{"compound": "In3Ga2P2Sb3", "space_group": "R3m, #160", "system": "(11-20) surface plane, thickness t = 8.6 Å", "method": "PET-OMAD-S+D3(BJ) (machine-learned potential)", "surface energy [J/m2]": 0.7}
{"compound": "Ca3N2", "space_group": "C2/m, #12", "system": "(100) surface plane, thickness t = 4.9 Å", "method": "hybrid DFT (HSE06)", "surface energy [J/m2]": 0.9}
{"compound": "Sc2N", "space_group": "I4_1/amd, #141", "system": "(001) surface plane, thickness t = 11.8 Å", "method": "PET-OMAD-S (machine-learned potential)", "surface energy [J/m2]": 1.2}
{"compound": "CaIr2SiGe", "space_group": "P4/nmm, #129", "system": "(100) surface plane, thickness t = 6.2 Å", "method": "DFT (LDA)", "remark": "doubtful: it includes the strain energy of another functional's geometry", "surface energy [J/m2]": 1.6}
{"compound": "Fe3As", "space_group": "P6_3/mmc, #194", "system": "(0001) surface plane, thickness t = 4.2 Å", "method": "MACE-MPA-0 (machine-learned potential)", "surface energy [J/m2]": 1.2}
{"compound": "Ni2SnSb", "space_group": "P-6m2, #187", "system": "(11-20) surface plane, thickness t = 9.8 Å", "method": "r2SCAN+rVV10", "surface energy [J/m2]": 1.5}
{"compound": "Ba2Ca3Ag2", "space_group": "C2/m, #12", "system": "(001) surface plane, thickness t = 8.8 Å", "method": "mBEEF", "remark": "doubtful: it includes the strain energy of another functional's geometry", "surface energy [J/m2]": 0.5}
{"compound": "BaAs3", "space_group": "P2_1/c, #14", "system": "(001) surface plane, thickness t = 8.5 Å", "method": "hybrid DFT (HSE06)", "remark": "doubtful: it includes the strain energy of another functional's geometry", "surface energy [J/m2]": 0.5}
{"compound": "TaAgS2", "space_group": "P6_3/mmc, #194", "system": "(10-10) surface plane, thickness t = 14.2 Å", "method": "HISS+SOC", "remark": "doubtful: it includes the strain energy of another functional's geometry", "surface energy [J/m2]": 1.1}
{"compound": "AgNiO2", "space_group": "C2/m, #12", "system": "(100) surface plane, thickness t = 5.2 Å", "method": "DFT (r2SCAN)", "remark": "doubtful: the cells may be in different spin or electronic states, so their differences needn't come from the stated change", "surface energy [J/m2]": 0.1}
{"compound": "Tl2Cu2SnSe4", "space_group": "Fmm2", "system": "(110) surface, 12.0 Å film", "method": "DFT (PBEsol)", "surface energy [J/m2]": 0.2}
{"compound": "Ca6Pd2Ge", "space_group": "P-62m", "system": "(10-10) surface, 20.1 Å film", "method": "MACE-MPA-0 (machine-learned potential)", "surface energy [J/m2]": 0.4}
{"compound": "Ba2Pb", "space_group": "Pnma, #62", "system": "(001) surface plane, thickness t = 21.2 Å", "method": "PET-OMat-S (machine-learned potential)", "surface energy [J/m2]": 0.5}
{"compound": "Mg4PtPdGe2", "space_group": "P-6m2", "system": "(11-20) surface, 4.4 Å film", "method": "DFT (r2SCAN)", "surface energy [J/m2]": 1.0}
{"compound": "Mg2CdZn2Te5", "space_group": "I-4m2, #119", "system": "(100) surface plane, thickness t = 4.4 Å", "method": "DFT (PBEsol)", "surface energy [J/m2]": 0.3}
{"compound": "CrWCN", "space_group": "P3m1, #156", "system": "(11-20) surface plane, thickness t = 4.2 Å", "method": "optB86b-vdW", "remark": "doubtful: it includes the strain energy of another functional's geometry", "surface energy [J/m2]": 3.6}